First-principles data

Calculations on orthorhombic MgZn2Te3 (C2221) (keeping the CdZn2Te3 lattice) with DD-RSH-CAM yield a calculated smallest direct gap of 2.751 eV.
With DFT-PBEsol, we obtain for Ni4In5Sn3 (P-43m) a highest zone-centre vibration of the computed cell of 199.9 cm⁻¹, a Poisson's ratio (Hill average) of 0.304, a longitudinal speed of sound in a polycrystal of 4.295 km/s, a transverse speed of sound in a polycrystal of 2.278 km/s and an elastic Debye temperature of 283.0 K.
Calculations on monoclinic Co2NiAl3 (C2/m) with HISS+SOC yield a density of states within about 0.2 eV of the Fermi level of 0.198 states/eV per atom.
Calculations on trigonal ordered SiSe0.5S1.5 (P-3m1) with rVV10 yield an energy of formation of -0.51 eV per atom.